Calculated properties

* AgInSbS4 (Imma): BEEF-vdW DOS near EF (about ±0.4 eV) 0.338 states/eV per atom
* V6RuPd (Pm-3), neutral Pd vacancy defect, cell size N_atoms = 32: LDA DOS near EF (about ±0.4 eV) 1.099 states/eV per atom
* SrMn2Ge2 (I4/mmm), In-on-Ge substitution, 1 in every 10 substituted: PBEsol (remark: doubtful: it relaxed to a cell whose proportions differ from the given one's by over 8%) DOS near EF (about ±0.4 eV) 0.615 states/eV per atom, spin polarization near EF -33.09 %, net μ_spin per cell 21.62 Bohr magnetons, max. atomic spin moment ms 2.414 Bohr magnetons
* LaAlGe (P63/mmc): v2-sregTM (remark: doubtful) DOS near EF (about ±0.4 eV) 0.358 states/eV per atom